Calculated properties

compound	case	method	remark	mean reaction energy between zero coverage and this coverage [eV]
Cu(100) surface carrying 7.9 adsorbed iodine atoms per nm², with no termination before adsorption	reaction I(g) → I(surface), cell area 1.01 nm²	r2SCAN+rVV10	this method missed its lab check; a rebuilt layer, which a real surface needn't reach	-2.77